An O atom (bonded to 4 In at 2.07 to 2.21 Å) in a-In-Ga-O (cation ratio In:Ga = 3:1) (defect-free, melt-quenched sample 1) was studied in r2SCAN with semicore states (remark: such values missed their lab check; a learned potential made the glass), where its ¹⁷O C_Q equals 1.96 MHz.
Within LAK on r2SCAN geometries, an O atom (bonded to 1 In, 1 Ga and 1 Zn; 3.66 Å from the defect) at an O vacancy holding one H (charge +1; as H on metal; the missing O was bonded to 2 In, 1 Ga and 1 Zn; nearest metals Ga at 1.6 Å, Zn at 2.0 Å, In at 2.2 Å, In at 2.6 Å and Zn at 3.3 Å) in amorphous InGaZnO<sub>4</sub> cooled from the melt at 3 K/ps (remark: such values missed their lab check; a learned potential made the glass; the sign means little, as η is near 1) is found to have a ¹⁷O C_Q of 3.34 MHz.
Within HSE06 on r2SCAN geometries, an O atom (bonded to 3 In and 1 Zn at 1.99 to 2.28 Å) (the higher in coupling of 2 such) in amorphous In-Ga-Zn oxide (In:Ga:Zn = 5:1:3) (defect-free, quenched sample 3) (remark: such values missed their lab check; a learned potential made the glass) is found to have a ¹⁷O C_Q of 2.56 MHz.
An O atom (bonded to 1 In, 2 Ga and 1 Zn; to 2 Ga and 1 Zn without the defect; 2.84 Å from the defect) at an O vacancy holding two H (charge +2; as one H on metal and a hydroxyl; the missing O was bonded to 2 Ga and 1 Zn; nearest metals Ga at 1.9 Å, Ga at 2.0 Å, Zn at 2.9 Å, Ga at 3.3 Å and Ga at 3.3 Å) in amorphous mixed oxide of indium, gallium and zinc in the atomic proportions 1:3:2 was studied in LAK on r2SCAN geometries (remark: such values missed their lab check; a learned potential made the glass), where its ¹⁷O C_Q equals -3.63 MHz.
An O atom (bonded to 2 Ga and 1 Zn at 1.86 to 1.98 Å) in amorphous Ga-Zn oxide (Ga:Zn = 2:1) (defect-free, quenched sample 1) was studied in LAK on r2SCAN geometries (remark: such values missed their lab check; a learned potential made the glass), where its ¹⁷O C_Q equals 3.43 MHz.
Within HSE06 on r2SCAN geometries, an O atom (bonded to 1 In, 1 Ga and 2 Zn; 2.29 Å from the defect) at interstitial H (charge -1; as H on metal; nearest metals Ga at 1.6 Å, Zn at 2.1 Å, Ga at 2.6 Å, Zn at 2.7 Å and Ga at 3.1 Å) in amorphous In-Ga-Zn oxide (In:Ga:Zn = 1:1:2) (remark: such values missed their lab check; a learned potential made the glass; usually not the lowest form at this charge) is found to have a ¹⁷O C_Q of 1.93 MHz.
An O atom (bonded to 2 In and 1 Ga; 2.55 Å from the defect) at an O vacancy holding one H (charge +1; as H on metal; the missing O was bonded to 3 In and 1 Ga; nearest metals Ga at 1.9 Å, In at 2.2 Å, In at 2.5 Å, In at 2.8 Å and In at 3.2 Å) in a-In-Ga-O (cation ratio In:Ga = 1:1) was studied in HSE06 on r2SCAN geometries (remark: such values missed their lab check; a learned potential made the glass), where its ¹⁷O C_Q equals 5.37 MHz.
Within LAK on r2SCAN geometries, an O atom (bonded to 1 In and 3 Zn; 2.66 Å from the defect) at an O vacancy (charge 0; the missing O was bonded to 4 Zn; nearest metals Zn at 1.5 Å, Zn at 1.8 Å, Zn at 1.9 Å, Zn at 2.8 Å and Zn at 3.3 Å) in amorphous In-Ga-Zn oxide (In:Ga:Zn = 1:1:4) (remark: such values missed their lab check; a learned potential made the glass) is found to have a ¹⁷O C_Q of 1.62 MHz.
Within HSE06 on r2SCAN geometries, an O atom (bonded to 1 In, 1 Ga and 2 Zn; 3.44 Å from the defect) at an O vacancy (charge 0; the missing O was bonded to 2 In and 2 Zn; nearest metals In at 1.6 Å, Zn at 1.8 Å, Zn at 2.1 Å, In at 2.3 Å and Ga at 3.7 Å) in amorphous mixed oxide of indium, gallium and zinc in the atomic proportions 5:1:6 (remark: such values missed their lab check; a learned potential made the glass) is found to have a ¹⁷O C_Q of -0.74 MHz.
Within r2SCAN, an O atom (bonded to 1 In, 1 Ga and 2 Zn; 3.26 Å from the defect) at an O vacancy (charge 0; the missing O was bonded to 2 In and 2 Zn; nearest metals Zn at 1.6 Å, In at 1.9 Å, In at 2.2 Å, Zn at 2.4 Å and In at 3.5 Å) in amorphous mixed oxide of indium, gallium and zinc in the atomic proportions 2:1:1 (remark: such values missed their lab check; a learned potential made the glass) is found to have a ¹⁷O C_Q of -1.42 MHz and a quadrupolar asymmetry parameter η<sub>Q</sub> of 0.36.
An O atom (bonded to 3 In; 2.88 Å from the defect) at interstitial H (charge +1; as a hydroxyl; nearest metals In at 2.5 Å, In at 2.6 Å, In at 2.9 Å, In at 3.2 Å and Zn at 3.2 Å) in amorphous In-Zn oxide (In:Zn = 1:1) was studied in LAK on r2SCAN geometries (remark: such values missed their lab check; a learned potential made the glass; includes a lasting rearrangement of the glass), where its ¹⁷O C_Q equals 4.38 MHz.
An O atom (bonded to 2 In and 2 Zn; to 2 In and 1 Zn without the defect; 3.44 Å from the defect) at interstitial H (charge -1; as a hydroxyl; nearest metals In at 2.4 Å, In at 2.5 Å, Ga at 2.6 Å, Zn at 2.7 Å and Zn at 2.8 Å) in amorphous In-Ga-Zn oxide (In:Ga:Zn = 3:1:2) was studied in HSE06 on r2SCAN geometries (remark: such values missed their lab check; a learned potential made the glass; metals trap two of the electrons, and in HSE06 such forms are almost never as stable as charge +1), where its ¹⁷O C_Q equals 2.82 MHz.
Within HSE06 on r2SCAN geometries, an O atom (bonded to 3 In and 1 Zn at 1.89 to 2.29 Å) in amorphous In-Ga-Zn oxide (In:Ga:Zn = 2:1:2) (defect-free, quenched sample 1) (remark: such values missed their lab check; a learned potential made the glass; the sign means little, as η is near 1) is found to have a ¹⁷O C_Q of -1.37 MHz.
Within r2SCAN with semicore states, an O atom (bonded to 4 Zn at 1.94 to 2.19 Å) in a-Ga-Zn-O (cation ratio Ga:Zn = 1:2) (defect-free, melt-quenched sample 2) (remark: such values missed their lab check; a learned potential made the glass; the sign means little, as η is near 1) is found to have a ¹⁷O C_Q of 2.92 MHz.
Within LAK on r2SCAN geometries, an O atom (bonded to 3 Ga; 1.68 Å from the defect) at an O vacancy (charge +2; the missing O was bonded to 3 Ga; nearest metals Ga at 2.0 Å, Ga at 2.1 Å, Ga at 2.7 Å, Ga at 3.0 Å and Ga at 3.0 Å) in amorphous Ga2O3 (remark: such values missed their lab check; a learned potential made the glass; the sign means little, as η is near 1) is found to have a ¹⁷O C_Q of -4.60 MHz.
An O atom (bonded to 3 In and 1 Zn; to 2 In and 2 Zn without the defect; 3.20 Å from the defect) at interstitial H (charge +1; as a hydroxyl; nearest metals Zn at 2.4 Å, Zn at 2.4 Å, In at 2.7 Å, In at 2.8 Å and In at 2.8 Å) in amorphous In-Ga-Zn oxide (In:Ga:Zn = 2:1:3) was studied in LAK on r2SCAN geometries (remark: such values missed their lab check; a learned potential made the glass), where its ¹⁷O C_Q equals 1.57 MHz.